Computed values

At the SevenNet-0+D3(BJ) (machine-learned potential) level, a (010) slab of Ta₂O₅ (Cmmm, orthorhombic) (13.1 Å film) shows a surface energy σ of 0.85 J m⁻².